First-principles data

At the ωB97M-V//ωB97X-D3(BJ) level, the reaction NbO2Cl(g) + e⁻ → NbOCl⁺(g) + O(g) + 2e⁻ (remark: not checked against measurements) shows an Eth (thermochemical, 0 K) of 14.49 eV.
At the r2SCAN-D4//ωB97X-D3(BJ) level, the gas-phase ion-pair formation e⁻ + InH2(iPr) → InH2⁻ + iPr⁺ + e⁻ (remark: not checked against measurements) shows an Eth (thermochemical, 0 K) of 8.10 eV.
According to PBE0-D3(BJ)//ωB97X-D3(BJ), e + AuBr → Au+ + Br- + e (ion-pair production, gas phase) (remark: not checked against measurements) has an Eth (thermochemical, 0 K) of 8.62 eV.
According to ωB97M-V//ωB97X-D3(BJ), the gas-phase dissociative electron attachment e⁻ + GaF3(NHMe2) → GaF2(NHMe2)⁻ (as loosely held pieces) + F (remark: not checked against measurements) has an Eth (thermochemical, 0 K) of 3.51 eV.
At the r2SCAN-D4//ωB97X-D3(BJ) level, the reaction InH(NH2)(g) + e⁻ → InH⁺(g) + NH2(g) + 2e⁻ (remark: not checked against measurements) shows an Eth (thermochemical, 0 K) of 9.58 eV.
According to CCSD(T)//ωB97X-D3(BJ), the gas-phase dissociative ionization e⁻ + ScH(NHMe)2 → ScH(NHMe)⁺ + NHMe + 2 e⁻ (remark: not checked against measurements) has an Eth (thermochemical, 0 K) of 10.26 eV.
According to ωB97M-V//ωB97X-D3(BJ), the gas-phase dissociative electron attachment e⁻ + Ga(allyl)Me2 → GaMe2⁻ + allyl (remark: not checked against measurements) has an Eth (thermochemical, 0 K) of 1.58 eV.
At the PBE0-D3(BJ)//ωB97X-D3(BJ) level, the gas-phase dissociative ionization e⁻ + BHEt2 → BEt2⁺ + H + 2 e⁻ (remark: not checked against measurements) shows an Eth (thermochemical, 0 K) of 10.13 eV.
According to B2GP-PLYP-D3(BJ)//ωB97X-D3(BJ), the gas-phase electron-impact dissociative ionization HfF(NH2) + e⁻ → F⁺ + Hf(NH2) + 2e⁻ (remark: not checked against measurements; the spin-orbit correction may lower a closed shell slightly too much) has an Eth (thermochemical, 0 K) of 24.25 eV.
According to PBE0-D3(BJ)//ωB97X-D3(BJ), the gas-phase dissociative electron attachment e⁻ + GeFCl3 → GeCl3⁻ + F (remark: not checked against measurements) has an Eth (thermochemical, 0 K) of 1.16 eV.
According to PBE0-D3(BJ)//ωB97X-D3(BJ), the gas-phase dissociative electron attachment e⁻ + In(vinyl)3 → In(vinyl)2 + C2H3⁻ (remark: not checked against measurements) has an Eth (thermochemical, 0 K) of 2.45 eV.
At the PBE0-D3(BJ)//ωB97X-D3(BJ) level, the gas-phase ion-pair dissociation e⁻ + Si3Cl8 → SiCl3SiClSiCl3⁺ (rearranged) + Cl⁻ + e⁻ (parent molecule: octachlorotrisilane) (remark: not checked against measurements) shows an Eth (thermochemical, 0 K) of 8.39 eV.
According to ωB97M-V//ωB97X-D3(BJ), the gas-phase dissociative ionization e⁻ + PH2(OMe) → PH(OMe)⁺ + H + 2 e⁻ (remark: not checked against measurements) has an Eth (thermochemical, 0 K) of 11.08 eV.
According to ωB97M-V//ωB97X-D3(BJ), the gas-phase dissociative electron attachment e⁻ + SiFCl3 → SiFCl2⁻ + Cl (remark: not checked against measurements) has an Eth (thermochemical, 0 K) of 1.95 eV.
According to B2GP-PLYP-D3(BJ)//ωB97X-D3(BJ), the gas-phase dissociative ionization e⁻ + WCp2H2 → WCpH2⁺ + Cp + 2 e⁻ (remark: not checked against measurements) has an Eth (thermochemical, 0 K) of 12.61 eV.
According to ωB97M-V//ωB97X-D3(BJ), the gas-phase ion-pair formation e⁻ + InMe2(acac) → InMe2⁺ + acac⁻ + e⁻ (acac: acetylacetonato) (remark: not checked against measurements) has an Eth (thermochemical, 0 K) of 7.22 eV.
According to CCSD(T)//ωB97X-D3(BJ), the ionizing electron–Sb(NH2)3 collision producing Sb(NH2)2 + NH2⁺ + 2e in the gas phase (remark: not checked against measurements) has an Eth (thermochemical, 0 K) of 14.08 eV.
According to r2SCAN-D4//ωB97X-D3(BJ), the gas-phase ion-pair formation e⁻ + GaMe(iPr) → Ga(iPr)⁺ + CH3⁻ + e⁻ (remark: not checked against measurements) has an Eth (thermochemical, 0 K) of 8.51 eV.
At the B2GP-PLYP-D3(BJ)//ωB97X-D3(BJ) level, the reaction HfCl4(PH3)(g) + e⁻ → HfCl3(PH3)⁻(g) + Cl(g) (remark: not checked against measurements; a ground state's spin is unsure) shows an Eth (thermochemical, 0 K) of 4.17 eV.
According to PBE0-D3(BJ)//ωB97X-D3(BJ), the reaction CHClBrI(g) + e⁻ → CHBrI⁻(g) + Cl(g) (remark: not checked against measurements) has an Eth (thermochemical, 0 K) of 1.42 eV.
At the ωB97M-V//ωB97X-D3(BJ) level, O⁻ formation from gaseous PtO(OH) by electron-induced ion-pair dissociation, leaving Pt(OH)⁺ (remark: not checked against measurements; unsure, as CCSD(T) disagrees) shows an Eth (thermochemical, 0 K) of 11.71 eV.
According to ωB97M-V//ωB97X-D3(BJ), the reaction NiI2(g) + e⁻ → NiI⁻(g) + I(g) (remark: not checked against measurements; a ground state's spin is unsure) has an Eth (thermochemical, 0 K) of 0.87 eV.
According to B2GP-PLYP-D3(BJ)//ωB97X-D3(BJ), the gas-phase dissociative electron attachment e⁻ + IrCp(CNMe) → Ir(CNMe)⁻ + Cp (CNMe: methyl isocyanide) (remark: not checked against measurements; a ground state's spin is unsure) has an Eth (thermochemical, 0 K) of 2.06 eV.
At the B2GP-PLYP-D3(BJ)//ωB97X-D3(BJ) level, the gas-phase electron-impact dissociative ionization SFCl + e⁻ → F⁺ + SCl + 2e⁻ (remark: not checked against measurements) shows an Eth (thermochemical, 0 K) of 20.78 eV.